Calculated properties

Compound & Space group & System & Theory & Remark & Result \\
\hline
CoCl2* → CoCl* + Cl* on H-precovered Co/Si-terminated CoSi(100) (15.4 H/nm²) & - & 1.17 nm² of surface per periodic cell & optB88-vdW//rev-vdW-DF2 & the same calculation in rev-vdW-DF2 missed its lab check on clean surfaces' barriers; the program warned about an electronic state; the barrier may be too high, as the path starts above the reactants' lowest state & activation energy of the reverse reaction from the separately adsorbed products 0.62 eV \\
gas-phase reaction HfCpCl3 + Si(OH)(NH2)3 → Hf(OSi(NH2)3)CpCl2 + HCl & - & second reactant: a molecular model of a silanol on nitride; surface modeled: silicon nitride & r2SCAN-D4//ωB97X-D3(BJ) & not checked against measurements; the new group bends back onto the metal, which a surface may not allow & 298 K reaction enthalpy -15.0 kJ/mol \\
wurtzite AlN & P6_3mc & Be_Al–S_N pair, q = 0 & DFT-r2SCAN & such values missed their lab check, which had only other elements & average initial-state Al 2p core-level shift (CLS, binding-energy scale) from pristine bulk for 2 atoms in the shell 2.8 Å from the defect center, lower in value of the shell's 2 environments 0.21 eV; initial-state ΔEB(Al 2p) w.r.t. perfect crystal (one atom at r = 2.8 Å from defect center, higher-valued of 2 site types at this r) 0.27 eV; initial-state ΔBE(Al 2p) vs. defect-free crystal (single atom at r = 2.9 Å from defect center) 0.14 eV; initial-state Al 2p core-level shift (CLS) in binding energy vs. pristine bulk, mean over 2 atoms 3.1 Å from the defect centre -0.09 eV; initial-state Al 2p core-level shift (CLS) in binding energy vs. pristine bulk, mean over 2 atoms 3.5 Å from the defect centre -0.19 eV; initial-state Al 2p core-level shift (CLS) in binding energy vs. pristine bulk, mean over 2 atoms 3.7 Å from the defect centre -0.25 eV \\
Si2H6* → SiH3SiH2* + H* on Rh(211) already carrying 5.6 × 10¹⁴ Cl adatoms/cm² & - & 1.07 nm² of surface per periodic cell & RPBE//rev-vdW-DF2 & the saddle has no imaginary mode on a rigid slab; the saddle is mainly another motion than the bond's breaking & transition-state energy referenced to the vapour-phase reactant 0.48 eV \\
C & Fd-3m & Al_C–V_C pair, charge 0, spin 1/2, about Cs symmetry, nucleus: C with 3 C at 1.51 to 1.52 Å and 1 Al at 2.06 Å, with the most spin & DD-PBE0 on HSE06 geometries & - & isotropic ¹³C hyperfine coupling constant 100 MHz; dipolar ¹³C hyperfine coupling constant T (A∥ = a_iso + 2T) 32.7 MHz; Voronoi spin population of the atom 0.289 electrons \\
AlSb & F-43m & substitutional Ga on the Al site at the Sb-core 90° Shockley partial, Burgers vector 1/6⟨112⟩, line along ⟨110⟩, glide plane (111), core structure: glide set, with the double-period reconstruction, one defect per 17.5 Å of line & DFT-r2SCAN & this method missed its lab check in Si & dislocation binding energy of the defect with charge 0, positive if attractive 0.04 eV \\
reaction Ni(CH2CHCH2)2(g) + 2 SiH3N(CH3)2(g) → NiSi2(s) + CH3CHCH2(g) + 2 HN(CH3)2(g) + CH2CCH2(g) + 2 H2(g) & - & - & CCSD(T) with measured sublimation enthalpies and rev-vdW-DF2's formation energy of the solid & - & ΔH(298 K) of reaction -0.53 eV \\
thermal ALD of CuAl on Al/Cu-terminated η2-CuAl(001) (axes b < c < a) from [CuCl]3, then Al(CH3)3 & - & doses: 10 Pa for 2 s then 100 Pa for 10 s, with 5 s purges & a mean-field microkinetic model on r2SCAN+rVV10//rev-vdW-DF2 (worse than guessing on published processes) & this model missed its lab check; growth may be false or begin too cold, as the functionals may put it too far downhill; growth from the precursor alone may be false; saturation is unsure, as dense layers rebuild the surface; self-limited growth, off the film's composition, with solid C favoured; the amount may depend on the film's assumed reach & net growth per cycle (GPC) of Al at 300 °C 10 atoms/nm²; net growth per cycle (GPC) of Cu at 300 °C 19 atoms/nm² \\
amorphous phase of In-Ga-Zn-O with 3:1:1 cation stoichiometry & - & O atom (bonded to 1 In, 1 Ga and 2 Zn; 2.85 Å from the defect) at interstitial H (charge +1; as a hydroxyl; nearest metals In at 2.4 Å, Zn at 2.5 Å, Zn at 2.6 Å, In at 2.6 Å and In at 2.6 Å) & HSE06 on r2SCAN geometries & such values missed their lab check; a learned potential made the glass; the sign means little, as η is near 1 & ¹⁷O NMR quadrupolar coupling parameter C_Q 1.98 MHz \\
SZn & F-43m & substitutional N on the S site at the Zn-core 30° Shockley partial, Burgers vector 1/6⟨112⟩, line along ⟨110⟩, glide plane (111), core structure: glide set, unreconstructed, one defect per 15.2 Å of line & dielectric-dependent r2SCAN hybrid on r2SCAN geometries & the same calculation in r2SCAN missed its lab check in Si; includes the potential of a charged line, which depends on the cell & dislocation binding energy of the defect with charge -1, positive if attractive 0.90 eV \\
amorphous InGaZnO4 & - & O atom (bonded to 2 In, 1 Ga and 1 Zn; 2.90 Å from the defect) at interstitial H (charge -1; as H on metal; nearest metals Zn at 1.6 Å, In at 1.9 Å, Zn at 2.5 Å, Ga at 3.5 Å and Ga at 3.5 Å) & HSE06 on r2SCAN geometries & such values missed their lab check; a learned potential made the glass; usually not the lowest form at this charge & ¹⁷O NMR quadrupolar coupling parameter C_Q 1.81 MHz \\
HfZrO4 & Pc & S on O's site, on the O site with 2 Hf + 2 Zr neighbours at a mean 2.19 Å, net spin 1 μB at charge +5 and 0 μB at charge +4, in a metastable form at charge +5 & DD-r2SCAN + one-dimensional multiphonon theory with HSE06 coupling & it has rearranged away from the named sites; one charge is never the lowest (negative U); an unsure charge correction; a lower structure may be missing; the host also self-traps holes; the repulsion is overstated; such values missed their lab check badly, and real capture can be far faster & hole-capture cross section of the +4 charge state at 300 K, direct multiphonon process 1.3e-21 cm² \\